1. wet-chemical oxidation by aqueous HO2⁻ of the Ge-H bond in Ge(GeH3)2(OH)-H (cluster model for germanium), extra explicit H2O: 3, etchant: 1 mol/L, mechanism: one-step oxidation: r2SCAN-D4/SMD//B3LYP-D4 (remark: this method missed its lab check; another saddle is lower in this method; ωB97M-V's barriers for Ge and SiGe are far above those from measured etch rates) ΔG‡(25 °C, largest rise from reactants or any earlier minimum) 70.1 kJ/mol, common logarithm of the transition-state theory (TST) rate per bond per second in 1 molar etchant at 25 °C 0.5
2. aqueous oxidation of the Si-H bond of Si(OSiH3)(SiH3)2-H (a cluster model of silicon's native oxide) by peracetic acid with HF, 3 explicit H2O added, c(etchant) = 1 mol/L, etchant parts already associated, alternative path other than the lowest, one-step oxidation: LC-ωPBE-D3(BJ)/SMD//B3LYP-D4 (remark: this method missed its lab check) ΔG‡(25 °C, largest rise from reactants or any earlier minimum) 167.9 kJ/mol